Calculated properties

Ga3AlP2As2 (R3m); HSE06 hybrid DFT; calculated electronic band gap: 2.00 eV
K2InBiI6 (R3); DFT-LDA; calculated electronic band gap: 0.81 eV
B11 TiAu, +2.4% uniaxial deformation along [001]; HSE06 hybrid DFT; calculated electronic band gap: 0.00 eV
hexagonal zirconium monoxide (P6̄2m); LAK; calculated electronic band gap: 0.00 eV
Pb6HgSTe6 (R3m); optB86b-vdW; calculated electronic band gap: 0.35 eV
Ag3SO4F (P-43m), at 4 GPa; DFT (PBEsol); calculated electronic band gap: 0.55 eV
phosphorus (Amm2), (001) in-plane biaxial strain of +1%; HSE06+D3(BJ); calculated electronic band gap: 1.60 eV [experiment: unstrained P (A17, Cmce): band gap 0.3 eV]
AuAlS₂ (R3̄m); HSE03+SOC; calculated electronic band gap: 2.23 eV